DFT results

Within r²SCAN, Na2Be3O4 (R32) is found to have a volume of 9.2 Å³/atom.

Within r2SCAN+rVV10, RbNaNb2O6 (R3) is found to have a volume of 12.9 Å³/atom.